First-principles data

| formula | space group | case | theory | remark | result | lab value |
|---|---|---|---|---|---|---|
| Ga2AlAs3 | C2221 | - | LDA | - | theoretical lowest direct bandgap 0.942 eV | - |
| CaV2O6 | C2/m, No. 12 | - | DD-RSH-CAM+SOC | - | theoretical lowest direct bandgap 6.479 eV | - |
| AlB2N3 | Imm2, No. 44 | -1.5% uniaxial strain parallel to [010] | optPBE-vdW | - | theoretical lowest direct bandgap 3.618 eV | - |
| LaInF6 | Fm-3m, No. 225 | under biaxial strain of +2% in the (001) plane, other dimensions fixed | HSE06 | - | theoretical lowest direct bandgap 8.025 eV; ΔE vs. the undeformed cell 10.25 meV/atom; average in-plane stress (σxx + σyy)/2 (tensile > 0) 3.630 GPa | - |
| BiSbSTeSe | Cm, No. 8 | under biaxial strain of +1% in the (100) plane | r²SCAN+D4 | - | theoretical lowest direct bandgap 0.471 eV | - |
| GaAl5PAs5 | P3m1, No. 156 | under biaxial strain of +2.4% in the (0001) plane, other dimensions fixed | HSE06 | - | theoretical lowest direct bandgap 1.812 eV | - |
| HgZn3Se2Te2 | R3m, No. 160 | uniaxial ε_[1-100] = +2%, ε⊥ = 0 | HSE06 | - | theoretical lowest direct bandgap 0.429 eV; ΔE vs. the undeformed cell 2.770 meV/atom; stress along the uniaxial loading direction (positive for tension) 1.581 GPa | - |
| NaCd2GaSe4 | I-4, No. 82 | - | HSE06 | - | theoretical lowest direct bandgap 1.944 eV | - |
| Hf4PtS6Se4 | P3m1, No. 156 | - | BEEF-vdW | - | theoretical lowest direct bandgap 1.140 eV | - |
| GaAl4As4Bi | I-4m2 | - | M08-SO | - | theoretical lowest direct bandgap 2.935 eV | - |
| Mg3BN3 | P4/mmm | - | vdW-DF3-opt1 | - | theoretical lowest direct bandgap 0.444 eV | - |
| ScAuOSe | Cmme, No. 67 | - | PBEsol | doubtful: the gap is so narrow that the bands may be crossed or inverted | theoretical lowest direct bandgap 0.080 eV | - |
| Sr2ScNbO6 | Fm-3m, No. 225 | constrained to the Sr2AlNbO6 lattice | DD-r²SCANH+SOC | - | theoretical lowest direct bandgap 5.370 eV | - |
| YSc2InN4 | Pmmm, No. 47 | under biaxial strain of +0.75% in the (010) plane | WC | - | theoretical lowest direct bandgap 0.618 eV | - |
| Ca3SSe2 | P-3m1 | - | optPBE-vdW | - | theoretical lowest direct bandgap 2.981 eV | - |
| TeAsCl | P6_3mc, No. 186 | +1.2% uniaxial strain parallel to [1-100] | GAM | - | theoretical lowest direct bandgap 1.256 eV | - |
| LiZrRhSn | F-43m | -1.5% biaxial strain in the (001) plane | LDA (VWN) | - | theoretical lowest direct bandgap 1.653 eV | - |
| InAl3Sb4 | P-4m2 | - | HSE06@PBE | - | theoretical lowest direct bandgap 1.676 eV | - |
| ZnO | P6_3mc, No. 186 | - | LDA+U | - | theoretical lowest direct bandgap 2.010 eV | ZnO (wurtzite, P63mc): band gap 3.2 eV |
| CsRb2Cl3 | P-3m1, No. 164 | - | r2SCAN | - | theoretical lowest direct bandgap 5.507 eV | - |
| TiS2 | P63mc | +0.8% biaxial strain in the (0001) plane | HSE12 | - | theoretical lowest direct bandgap 1.464 eV | - |
| SrSc2O4 | Fd-3m, No. 227 | - | HSE06 | - | theoretical lowest direct bandgap 5.729 eV | - |
| Rb2HfBr4I2 | C2/m, No. 12 | - | HSE06 | - | theoretical lowest direct bandgap 3.989 eV | - |
| Ba3Sc4O9 | R-3, No. 148 | under biaxial strain of +3% in the (11-20) plane | DD-r²SCANH | - | theoretical lowest direct bandgap 5.934 eV | - |
| MgCdZn2S4 | I-42m, No. 121 | - | LDA | - | theoretical lowest direct bandgap 1.853 eV | - |
| ZnGeP2 | P-4m2 | +2% biaxial strain in the (001) plane | PBEsol | doubtful: the gap is so narrow that the bands may be crossed or inverted | theoretical lowest direct bandgap 0.169 eV | unstrained ZnGeP2 (phase not stated): smallest direct gap 2.46 eV (120 K, thermoreflectance) |
| LiBaBi | P6_3/mmc, No. 194 | constrained to the LiBaSb lattice | evGW0@r²SCAN | - | theoretical lowest direct bandgap 1.272 eV | - |
| WTe2 | P-6m2, No. 187 | - | HSE06 | - | theoretical lowest direct bandgap 1.389 eV | - |
| InAl2N3 | P-3m1, No. 164 | at 3 GPa | TASK | - | theoretical lowest direct bandgap 4.235 eV | - |
| Sn3Pt2S8Se2 | P3m1, No. 156 | -1.5% uniaxial strain parallel to [11-20] | DD-r²SCANH | - | theoretical lowest direct bandgap 2.188 eV | - |
| KSnH | Ama2, No. 40 | under biaxial strain of -3% in the (001) plane, other dimensions fixed | MN15-L | - | theoretical lowest direct bandgap 0.249 eV | - |
| HgZnSSe | R3m, No. 160 | - | MN15-L | - | theoretical lowest direct bandgap 0.864 eV | - |